Computed values

Q: What does r2SCAN give for tetragonal VNiGa [P4mm]?
A: The K_0 is 171 GPa.

Q: What does r2SCAN give for a dilute W dopant in rhombohedral ordered Hf0.5Ti0.5C [R-3m]?
A: The solution enthalpy ΔH_sol of tungsten is -0.83 eV, the enthalpy of solution of W at saturation is -0.20 eV and the W solute misfit volume ΔV is -0.9 Å^3.